DFT results

Q: What does PET-OMat-S+D3(BJ) (machine-learned potential) give for W2MoS4Te2 in Cm (remark: without LO-TO splitting)?
A: The ω<sub>max</sub>(Γ) is 416 cm^-1.